formula  space group  theory  compression modulus [GPa]
(NH₄)₂Mo₄O₁₃  P-1  r2SCAN+rVV10  35
intermetallic LaMgPd₂Ga₂  P-3m1  r²SCAN  88
Pd8Cu2Bi  C2/m  r²SCAN  163
ScIrSb  F-43m  r²SCAN  136
GaNb₃(PO₄)₆  R3  r²SCAN  68
C₁₁H₁₄N₂O₅  P2₁  r2SCAN+rVV10  12
lanthanum titanium arsenide (La₃TiAs₅)  P6₃/mcm  r²SCAN  73
yttrium scandium tin nitride (Y₂Sc₂Sn₂N)  I4/mmm  r²SCAN  86
Sc₈SiAs₃Te₄  R-3m  r²SCAN  77
intermetallic Ti₃Nb₂Sn  Cmmm  r²SCAN  135
lanthanum cobalt boride (La₂CoB₁₀)  Pbam  r²SCAN  189
calcium copper phosphide (CaCu₄P₂)  R-3m  r²SCAN  101
intermetallic TiTaNb₆  Amm2  r²SCAN  168
intermetallic MnFe₂Co  I4/mmm  r²SCAN  151
Nb6MoIn  Pm-3  r²SCAN  181
Sc4AlC2Sb  P-6m2  r²SCAN  99
Ca₃Fe₂Ge₃O₁₂ garnet  -  r2SCAN+U  141
intermetallic NbMnRu₂  P4/mmm  r²SCAN  228
calcium platinum silver silicide (Ca₂Pt₃AgSi₄)  P-4m2  r²SCAN  128
intermetallic LaSc₃Al₈  R3m  r²SCAN  86
CaPd3Bi2  C2/m  r²SCAN  74
HfGeTe₄  Cmc2₁  r2SCAN+rVV10  29
cobalt nickel silicide (CoNiSi₄)  P4/mmm  r²SCAN  189
nickel indium germanide (Ni₉InGe₂)  P4/mmm  r²SCAN  198
titanium molybdenum gallium carbide (TiMo₃Ga₂C₂)  P3m1  r²SCAN  193
intermetallic HfPt₈  I4/mmm  r²SCAN  259
lanthanum platinum phosphide (La₂PtP₂)  P6₃/mmc  r²SCAN  101
ErAuIn  P-62m  r²SCAN  97
CaSb₂F₁₂  C2  r2SCAN+rVV10  19
Y₂Sc₂Ge₂C  I4/mmm  r²SCAN  92
intermetallic V₅RhGa₂  P-4m2  r²SCAN  199
Zr₄C₃P  P6₃/mmc  r²SCAN  203